{"compound": "gaseous Si(OH)2(OEt)⁺", "system": "singlet, cation of: ethoxodihydroxosilicon", "method": "ωB97X-D3(BJ)", "Si Hirshfeld charge [e]": 0.87, "net charge of each hydroxo group from Hirshfeld population analysis [e]": 0.01, "Hirshfeld charge of the OEt ligand [e]": 0.11}
{"compound": "gaseous SiH3(NEtMe)", "system": "name: (ethylmethylamino)silane", "method": "ωB97X-D3(BJ)", "Si Hirshfeld charge [e]": 0.33, "Hirshfeld charge per terminal H on the central Si atom [e]": -0.10, "net Hirshfeld charge on the ethylmethylamide ligand [e]": -0.08}
{"compound": "gaseous Si(SH)3⁺", "system": "singlet, cation of: tris(sulfanyl)silicon", "method": "ωB97X-D3(BJ)", "Si Hirshfeld charge [e]": 0.44, "charge per SH group (Hirshfeld) [e]": 0.19}
{"compound": "gaseous SiClBrI⁻", "system": "singlet, anion of: bromochloroiodosilyl radical", "method": "ωB97X-D3(BJ)", "Si Hirshfeld charge [e]": -0.04, "Cl Hirshfeld charge [e]": -0.29, "Br Hirshfeld charge [e]": -0.32, "I Hirshfeld charge [e]": -0.35}
{"compound": "gaseous SiHFBrI⁺", "system": "doublet, cation of: bromofluoroiodosilane", "method": "ωB97X-D3(BJ)", "Si Hirshfeld charge [e]": 0.50, "H Hirshfeld charge [e]": 0.01, "F Hirshfeld charge [e]": -0.13, "Br Hirshfeld charge [e]": 0.17, "I Hirshfeld charge [e]": 0.45, "Si Hirshfeld spin population": 0.01}
{"compound": "gaseous SiF2Cl⁻", "system": "singlet, anion of: chlorodifluorosilyl radical", "method": "ωB97X-D3(BJ)", "Si Hirshfeld charge [e]": -0.03, "charge on each fluorine atom by Hirshfeld partitioning [e]": -0.29, "Cl Hirshfeld charge [e]": -0.38}
{"compound": "gaseous Si(nPr)(OMe)2⁻", "system": "singlet, anion of: dimethoxo(propyl)silicon", "method": "ωB97X-D3(BJ)", "Si Hirshfeld charge [e]": -0.03, "Hirshfeld charge on the propyl ligand [e]": -0.30, "Hirshfeld charge per OMe ligand [e]": -0.33}
{"compound": "gaseous SiEtF3", "system": "name: ethyltrifluorosilane", "method": "ωB97X-D3(BJ)", "Si Hirshfeld charge [e]": 0.58, "charge on the ethyl moiety from Hirshfeld population analysis [e]": -0.02, "charge on each fluorine atom by Hirshfeld partitioning [e]": -0.19}
{"compound": "gaseous SiOCl(OH)", "system": "name: chloro(hydroxo)oxosilicon", "method": "ωB97X-D3(BJ)", "Si Hirshfeld charge [e]": 0.59, "partial charge (Hirshfeld) of the lone O on central Si [e]": -0.48, "Cl Hirshfeld charge [e]": -0.04, "q_Hirshfeld(OH) [e]": -0.07}
{"compound": "gaseous SiPhF3⁻", "system": "doublet, anion of: trifluoro(phenyl)silane", "method": "ωB97X-D3(BJ)", "remark": "the ion is at best metastable", "Si Hirshfeld charge [e]": 0.49, "Hirshfeld charge on the phenyl ligand [e]": -0.78, "charge on each fluorine atom by Hirshfeld partitioning [e]": -0.25, "Si Hirshfeld spin population": 0.11, "Hirshfeld spin population on the phenyl ligand": 0.86, "Hirshfeld spin density on each fluorine atom": 0.01}
{"compound": "gaseous SiPhF3", "system": "name: trifluoro(phenyl)silane", "method": "ωB97X-D3(BJ)", "Si Hirshfeld charge [e]": 0.58, "Hirshfeld charge on the phenyl ligand [e]": -0.01, "charge on each fluorine atom by Hirshfeld partitioning [e]": -0.19}
{"compound": "gaseous SiHFI2", "system": "name: fluorodiiodosilane", "method": "ωB97X-D3(BJ)", "Si Hirshfeld charge [e]": 0.32, "H Hirshfeld charge [e]": -0.05, "F Hirshfeld charge [e]": -0.19, "charge on each iodine atom by Hirshfeld partitioning [e]": -0.04}
{"compound": "gaseous SiMe3(O2CH)⁻", "system": "doublet, anion of: (formato)trimethylsilane", "method": "ωB97X-D3(BJ)", "remark": "the ion is at best metastable", "Si Hirshfeld charge [e]": 0.37, "least positive Hirshfeld group charge among the methyl ligands [e]": -0.24, "max. Hirshfeld charge on one Me ligand [e]": -0.19, "Hirshfeld charge on the formato ligand [e]": -0.74, "Si Hirshfeld spin population": 0.03, "Hirshfeld spin population on each methyl ligand": 0}
{"compound": "gaseous SiCpH3⁻", "system": "doublet, anion of: (cyclopentadienyl)silane", "method": "ωB97X-D3(BJ)", "remark": "the ion is at best metastable", "Si Hirshfeld charge [e]": 0.05, "Hirshfeld (stockholder) charge of coordinated cyclopentadienyl [e]": -0.68, "q_min (Hirshfeld, one terminal H on central Si) [e]": -0.15, "Hirshfeld charge of the most positive terminal H attached to the central Si [e]": -0.09, "Si Hirshfeld spin population": 0.60, "Hirshfeld spin population on the Cp ligand": 0.28}
{"compound": "gaseous SiH(OEt)", "system": "name: ethoxohydridosilicon", "method": "ωB97X-D3(BJ)", "Si Hirshfeld charge [e]": 0.25, "partial charge (Hirshfeld) of the lone H on central Si [e]": -0.12, "Hirshfeld charge of the OEt ligand [e]": -0.13}
{"compound": "gaseous SiF(OMe)⁺", "system": "doublet, cation of: fluoro(methoxo)silicon", "method": "ωB97X-D3(BJ)", "Si Hirshfeld charge [e]": 0.93, "F Hirshfeld charge [e]": -0.09, "Hirshfeld charge of the OMe group [e]": 0.15, "Si Hirshfeld spin population": 0.75, "F Hirshfeld spin population": 0.09, "Hirshfeld spin on the OMe ligand": 0.16}
{"compound": "gaseous SiBr2I2⁻", "system": "doublet, anion of: dibromodiiodosilane", "method": "ωB97X-D3(BJ)", "Si Hirshfeld charge [e]": 0.09, "charge on each bromine atom by Hirshfeld partitioning [e]": -0.22, "charge on each iodine atom by Hirshfeld partitioning [e]": -0.33, "Si Hirshfeld spin population": 0.34, "Hirshfeld spin density on each bromine atom": 0.05, "Hirshfeld spin density on each iodine atom": 0.28}
{"compound": "gaseous SiMe2(NCO)⁺", "system": "singlet, cation of: (isocyanato)dimethylsilicon", "method": "ωB97X-D3(BJ)", "Si Hirshfeld charge [e]": 0.75, "net Hirshfeld charge of each methyl (CH3) ligand [e]": 0.12, "Hirshfeld charge on the isocyanato ligand [e]": 0.02}
{"compound": "gaseous SiBr(NMe2)3⁺", "system": "doublet, cation of: bromotris(dimethylamino)silane", "method": "ωB97X-D3(BJ)", "Si Hirshfeld charge [e]": 0.45, "Br Hirshfeld charge [e]": -0.01, "minimum Hirshfeld charge of any NMe2 ligand [e]": 0.05, "highest charge on one dimethylamino ligand from Hirshfeld population analysis [e]": 0.26, "Si Hirshfeld spin population": 0.01, "Br Hirshfeld spin population": 0.00}
{"compound": "gaseous Si(NEt2)(OMe)3", "system": "name: (diethylamino)trimethoxysilane", "method": "ωB97X-D3(BJ)", "Si Hirshfeld charge [e]": 0.52, "NEt2 ligand charge (Hirshfeld) [e]": -0.08, "Hirshfeld charge per OMe ligand [e]": -0.15}
{"compound": "gaseous Si(OH)3⁻", "system": "singlet, anion of: trihydroxosilicon", "method": "ωB97X-D3(BJ)", "Si Hirshfeld charge [e]": -0.10, "min. Hirshfeld charge, single OH ligand [e]": -0.31, "highest sum of O and H Hirshfeld charges within one hydroxo ligand [e]": -0.29}
{"compound": "gaseous SiOI⁺", "system": "singlet, cation of: iodooxosilicon", "method": "ωB97X-D3(BJ)", "Si Hirshfeld charge [e]": 0.82, "O Hirshfeld charge [e]": -0.28, "I Hirshfeld charge [e]": 0.46}
{"compound": "gaseous Si(nBu)Cl2⁻", "system": "singlet, anion of: butyldichlorosilicon", "method": "ωB97X-D3(BJ)", "Si Hirshfeld charge [e]": -0.07, "Hirshfeld charge on the butyl ligand [e]": -0.29, "charge on each chlorine atom by Hirshfeld partitioning [e]": -0.32}
{"compound": "gaseous SiCl3(NiPr2)⁺", "system": "doublet, cation of: trichloro(diisopropylamino)silane", "method": "ωB97X-D3(BJ)", "Si Hirshfeld charge [e]": 0.42, "charge on each chlorine atom by Hirshfeld partitioning [e]": 0.00, "Hirshfeld charge on the diisopropylamido ligand [e]": 0.61, "Si Hirshfeld spin population": 0.03, "Hirshfeld spin density on each chlorine atom": 0.00, "Hirshfeld spin population on the diisopropylamido ligand": 0.92}
{"compound": "gaseous SiMe3(O2CH)⁺", "system": "doublet, cation of: (formato)trimethylsilane", "method": "ωB97X-D3(BJ)", "Si Hirshfeld charge [e]": 0.53, "least positive Hirshfeld group charge among the methyl ligands [e]": 0.05, "max. Hirshfeld charge on one Me ligand [e]": 0.24, "Hirshfeld charge on the formato ligand [e]": 0.12, "Si Hirshfeld spin population": 0.13, "lowest Hirshfeld ligand spin population ρs(CH3)": 0.05}
{"compound": "gaseous Si(allyl)Cl3⁺", "system": "doublet, cation of: (allyl)trichlorosilane", "method": "ωB97X-D3(BJ)", "Si Hirshfeld charge [e]": 0.41, "total Hirshfeld charge of the allyl fragment [e]": 0.60, "least positive Hirshfeld charge at a single Cl center [e]": -0.01, "maximum Cl partial atomic charge (Hirshfeld) [e]": 0.01, "Si Hirshfeld spin population": 0.08, "Hirshfeld spin population on the allyl ligand": 0.86}
{"compound": "gaseous SiBrI2", "system": "name: bromodiiodosilyl radical", "method": "ωB97X-D3(BJ)", "Si Hirshfeld charge [e]": 0.17, "Br Hirshfeld charge [e]": -0.08, "charge on each iodine atom by Hirshfeld partitioning [e]": -0.04, "Si Hirshfeld spin population": 0.58, "Br Hirshfeld spin population": 0.12, "Hirshfeld spin density on each iodine atom": 0.15}
{"compound": "gaseous SiCl2(NH3)", "system": "name: amminedichlorosilicon", "method": "ωB97X-D3(BJ)", "Si Hirshfeld charge [e]": 0.11, "charge on each chlorine atom by Hirshfeld partitioning [e]": -0.22, "net Hirshfeld charge on coordinated NH₃ [e]": 0.34}
{"compound": "gaseous SiMe3Br⁺", "system": "doublet, cation of: bromotrimethylsilane", "method": "ωB97X-D3(BJ)", "Si Hirshfeld charge [e]": 0.47, "least positive Hirshfeld group charge among the methyl ligands [e]": 0.07, "max. Hirshfeld charge on one Me ligand [e]": 0.30, "Br Hirshfeld charge [e]": 0.10, "Si Hirshfeld spin population": 0.13, "lowest Hirshfeld ligand spin population ρs(CH3)": 0.04}
{"compound": "gaseous SiH2(py)⁺", "system": "doublet, cation of: dihydrido(pyridine)silicon", "method": "ωB97X-D3(BJ)", "Si Hirshfeld charge [e]": 0.43, "Hirshfeld charge per terminal H on the central Si atom [e]": -0.03, "Hirshfeld charge on the pyridine ligand [e]": 0.63, "Si Hirshfeld spin population": 0.80, "integrated spin density per monoatomic H ligand of the central Si (Hirshfeld partitioning)": 0.06, "Hirshfeld spin population on the pyridine ligand": 0.10}
{"compound": "gaseous Si(vinyl)F⁺", "system": "doublet, cation of: fluoro(vinyl)silicon", "method": "ωB97X-D3(BJ)", "Si Hirshfeld charge [e]": 0.82, "Hirshfeld (stockholder) charge on the ethenyl ligand [e]": 0.28, "F Hirshfeld charge [e]": -0.10, "Si Hirshfeld spin population": 0.72, "Hirshfeld spin population of the vinyl group": 0.21, "F Hirshfeld spin population": 0.07}
{"compound": "gaseous SiCl(OMe)⁻", "system": "doublet, anion of: chloro(methoxo)silicon", "method": "ωB97X-D3(BJ)", "Si Hirshfeld charge [e]": -0.26, "Cl Hirshfeld charge [e]": -0.39, "Hirshfeld charge of the OMe group [e]": -0.35, "Si Hirshfeld spin population": 0.82, "Cl Hirshfeld spin population": 0.07, "Hirshfeld spin on the OMe ligand": 0.11}